PtZrSb2Br2 (space group #6), isolated sheet, 2-layer by PBE (remark: doubtful: the cells may differ in a second way, such as a distortion that only some of them made, so their differences needn't come from the stated change) -> WF 4.71 eV
MgCaSi (space group #187), (11-20) surface plane, 11.4 Å thin film by PBEsol -> WF 3.83 eV
Al2Cd (space group #71), (100) surface plane, 4.3 Å thin film by PBEsol -> WF 4.33 eV
NiCdO2 (space group #156), (11-20) surface plane, 8.1 Å thin film by LDA -> WF 4.88 eV
BiIn2Te3, (10-10) thin film, around 8 Å thick, {211} surface in the parent cubic setting, substitutional Sc on the outermost In sites by PBEsol -> WF 4.88 eV
α-TiCl3, isolated sheet, 2-layer by LDA -> WF 5.41 eV
InC (space group #194), (0001) surface plane, 7.5 Å thin film by PBEsol -> WF 4.51 eV
Si, (001) thin film, approximately 10 Å thick, with In on the outermost Si sites by LDA -> WF 4.17 eV
TiAsTe (space group Immm), (100) surface, 5.3 Å film by PBEsol -> WF 4.26 eV
Co2YGe2 (space group #139), (100) surface plane, 7.8 Å thin film by r²SCAN+rVV10 -> WF 4.35 eV
ZrN (space group #194), (10-10) surface plane, 8.2 Å thin film by r2SCAN -> WF 3.61 eV; vs experiment: ZrN (Fm-3m): work function 3.9 eV
ReSTe (space group #216), (001) surface plane, 5.1 Å thin film by PBE -> WF 4.74 eV
rock-salt CrN (space group #225), (110) surface plane, 4.3 Å thin film by RPBE (remark: not the ground state) -> WF 4.32 eV
ordered In0.5Ga0.5Bi (space group #115), (001) surface plane, 14.2 Å thin film by LDA (remark: doubtful: the k-mesh, or the interpolation on it, may be too coarse) -> WF 4.61 eV
Au, (001) surface plane, 6.2 Å thin film by revPBE+D3(BJ) -> WF 5.13 eV; vs experiment: work function 5.47 eV (fcc, single crystal, (001) face)
CuNiCoRu (space group #119), (100) surface plane, 7.1 Å thin film by LDA -> WF 5.32 eV